Crystal; Space group; Case; Method; Remark; Result
fluorinated monoclinic ZrO2(-111), with 18.0 F per nm²; -; etch step HCl(g) → Cl (on 1 Zr) + H (on 1 O) (HCl splitting its H-Cl bond, starting over Zr and O), 1.33 nm² cell; r2SCAN+rVV10; "the saddle covers only a later part of the step; the surface is metastable, as it has a lower form; charges from the smooth valence density"; "Bader charge Q_B (reacting O, TS) -1.31 e; Bader charge Q_B (reacting Zr, TS) 2.77 e; Bader charge Q_B (reacting Cl, TS) -0.53 e; Bader charge Q_B (reacting H, TS) 0.55 e"
gaseous (di-sec-butylamino)silane (SiH3(NsBu2)); -; "C atom (bonded to H, N and 2 C; one of 2 alike), molecule in vacuo"; r2SCAN+rVV10; -; "length of the C–H bond 1.10 angstrom; length of the C–N bond 1.47 angstrom; length of the C–C bond 1.53 angstrom"
h-BN-like GaN with 16.7% Er substitution on the cation sublattice, layers constrained to be planar; -; no applied stress, one SQS realization with cell contents Ga40Er8N48; r2SCAN+rVV10; -; "average Bader charge of Ga 1.67 e; average Bader charge of Er 1.93 e; average Bader charge of N -1.71 e"
CaSi; Cmcm, #63; native calcium interstitial; PBEsol + transition-state theory with r2SCAN vibrations; "the same calculation in r2SCAN missed its lab check on diffusion in compounds; a lower path may exist"; base-10 logarithm of the b-axis defect diffusivity in cm²/s at 300 °C -13.5
β-Si3N4(0001) with 6.0 NH2 and 6.0 NH per nm²; -; "etch step (*N)2(*NH)Ge(NH2) + HCl(g) → (*N)2(*NH)GeCl + NH3(g) (HCl replacing NH2; Ge in place of the reacting Si atom), 1.50 nm² cell"; r2SCAN+rVV10; "the saddle covers only a later part of the step; so low a frequency is only rough"; lower limit of the transition-state imaginary vibrational frequency 190 cm^-1
gaseous Re(OMe); -; name: methoxorhenium; B2GP-PLYP-D3(BJ)//ωB97X-D3(BJ); not checked against measurements; "ionization energy without geometry relaxation 7.33 eV; AIE 7.26 eV; EA_v 0.57 eV; adiabatic electron affinity (EA_a) 0.84 eV; VDE (anion) 1.07 eV"
Al(C2H5)2Cl adsorbed on IrAl(110) exposing both Al and Ir atoms; -; -; r2SCAN+rVV10//rev-vdW-DF2; the same calculation in rev-vdW-DF2 missed its lab check; "E_ad (negative = bound) -2.41 eV; E_f (vs. Al(s), CH4(g), HCl(g), H2(g)) -0.40 eV"
gaseous TaOI2⁻; -; triplet, anion of: diiodooxotantalum; PBE0-D3(BJ)//ωB97X-D3(BJ); "the singlet is spin-contaminated, so the true gap may differ much; a ground state's spin is unsure"; singlet energy relative to the triplet (without ZPE) 0.13 eV